r2SCAN predicts that Ca<sub>2</sub>InSn [P2<sub>1</sub>/m, monoclinic] has an average partial charge on calcium by Bader partitioning of 1.37 e, an average partial charge on indium by Bader partitioning of -1.16 e and an average partial charge on tin by Bader partitioning of -1.58 e.
r2SCAN gives Hf<sub>2</sub>TiO<sub>6</sub> [P4<sub>2</sub>/mnm, tetragonal] an average partial charge on hafnium by Bader partitioning of 2.74 e, an average partial charge on titanium by Bader partitioning of 2.40 e and an average partial charge on oxygen by Bader partitioning of -1.31 e.